Calculated properties

formula  space group  system  functional  remark  result  experiment
NiCu2Al3  No. 164  -  revPBE  -  DOS near E_F (about ±0.2 eV) 0.204 states/eV per atom  -
GaP  R-3m  (0001) surface, 6.4 Å film  DFT-LDA  -  electron affinity 3.70 eV  GaP (F-43m): electron affinity = 4 eV (300 K)
GeCrTe3  -  neutral chromium vacancy in a sheet, 30-atom cell, from the pure elements  DFT (PBEsol)  -  energy of formation 1.86 eV  -
TiAl4  No. 71  (001)-oriented surface, 14.0 Å film  DFT (PBE)  -  work function φ 4.64 eV  -
YSc2InN4  No. 139  (100)-oriented surface, 11.6 Å film  r2SCAN meta-GGA  -  E_vac − E_VBM 3.87 eV  -
NaLiSiH6  No. 216  (110)-oriented surface, 7.5 Å film  HSE06@PBE  -  calculated energy gap 2.73 eV  -
BeHgZnTe3  Cm  (010) surface, 4.3 Å film  HSE06@PBE  -  E_vac − E_VBM 5.80 eV  -
ordered Ga0.75Al0.25As0.5Sb0.5  No. 160  neutral antimony vacancy (next to 4 Ga), 32-atom cell, from the pure elements  r2SCAN meta-GGA  doubtful: it includes the strain energy of another functional's geometry  energy of formation 3.02 eV  -